Calculated properties

At the ωB97M-V/SMD//B3LYP-D4 level, the third transition state in the aqueous cleavage of the Si-B bond of SiF3-BH3⁻ (a cluster model of boron-doped silicon) by HF2⁻ (3 further explicit waters, etchant at 1 mol/L, associative path; at this point: Si-B breaks) (remark: continuum solvation is poor at so high a charge) shows a Si-B Wiberg bond order (bond to the leaving group) of 0.19, an intrinsic atomic orbital charge on the central Si of 2.06 e and an intrinsic atomic orbital charge on the leaving B of -0.34 e.